DFT-PBEsol gives CoNiAl in I4mm a theoretical density of 7.183 g cm⁻³, an average distance from each atom to its closest neighbor of 2.433 Å, a lattice constant a of 2.764 Å, a length of lattice vector c of 8.754 Å and a mean distance between the aluminum site and the 12 closest atoms of 2.544 Å.
DFT-PBE predicts that Mg₂LiPd₃In₂ in No. 115 has a theoretical density of 7.279 g cm⁻³, an average distance from each atom to its closest neighbor of 2.800 Å, a lattice constant a of 4.609 Å, a length of lattice vector c of 6.490 Å and a mean distance between the palladium site and the 8 closest atoms of 2.813 Å.
DFT-PBE gives Ge₃C in No. 115 a theoretical density of 5.451 g cm⁻³, an average distance from each atom to its closest neighbor of 2.189 Å, a lattice constant a of 3.642 Å, a length of lattice vector c of 5.281 Å and a mean distance between the carbon site and the 4 closest atoms of 2.122 Å.
DFT-PBE predicts that PbCrO3 in Pm-3m (remark: not the ground state) has a theoretical density of 8.732 g cm⁻³, an average distance from each atom to its closest neighbor of 2.101 Å, a lattice constant a of 3.880 Å and a mean distance between the chromium site and the 6 closest atoms of 1.940 Å. Measurements on it find a = 4 Å (cubic perovskite, x-ray powder diffraction).
DFT-PBEsol gives Co3PtSi8 in Pmmm a theoretical density of 6.228 g cm⁻³, an average distance from each atom to its closest neighbor of 2.313 Å, a lattice constant a of 3.798 Å, a cell parameter along the b axis of 5.530 Å, a length of lattice vector c of 7.574 Å and a mean distance between the platinum site and the 8 closest atoms of 2.461 Å.
DFT-PBEsol predicts that NbNi₉In₂ in No. 123 has a theoretical density of 9.611 g cm⁻³, an average distance from each atom to its closest neighbor of 2.559 Å, a lattice constant a of 3.660 Å, a length of lattice vector c of 10.97 Å and a mean distance between the indium site and the 12 closest atoms of 2.607 Å.
DFT-r2SCAN gives TiMoVN₃ in No. 44 a theoretical density of 6.925 g cm⁻³, an average distance from each atom to its closest neighbor of 2.066 Å, a lattice constant a of 2.954 Å, a cell parameter along the b axis of 4.214 Å, a length of lattice vector c of 9.122 Å and a mean distance between the molybdenum site and the 6 closest atoms of 2.161 Å.
DFT-PBE predicts that ordered Hg₀.₅Zn₀.₅Se in No. 156 (P3m1-ordered, unlike-pair fraction 38%) has a theoretical density of 6.499 g cm⁻³, an average distance from each atom to its closest neighbor of 2.553 Å, a lattice constant a of 4.230 Å and a length of lattice vector c of 27.96 Å.
DFT-PBEsol predicts that Mo3Ru3Ge2Si in P-6 has a theoretical density of 9.831 g cm⁻³, an average distance from each atom to its closest neighbor of 2.461 Å, a lattice constant a of 6.196 Å, a length of lattice vector c of 3.883 Å and a mean distance between the ruthenium site and the 12 closest atoms of 2.726 Å.
PBE+D3(BJ) predicts that Li₂Be₂CS in No. 99 has a theoretical density of 2.132 g cm⁻³, an average distance from each atom to its closest neighbor of 2.048 Å, a lattice constant a of 3.258 Å, a length of lattice vector c of 5.577 Å and a mean distance between the sulfur site and the 13 closest atoms of 2.640 Å.
DFT-PBEsol gives ScCu₂GaO₄ in No. 162 a theoretical density of 5.416 g cm⁻³, an average distance from each atom to its closest neighbor of 1.882 Å, a lattice constant a of 5.346 Å and a length of lattice vector c of 11.36 Å.
DFT-PBE gives CdSnN₂ (cadmium tin nitride) in No. 160 a theoretical density of 6.596 g cm⁻³, an average distance from each atom to its closest neighbor of 2.108 Å, a lattice constant a of 3.562 Å, a length of lattice vector c of 17.82 Å and a mean first-shell distance ⟨R⟩ for the Sn site of 2.014 Å.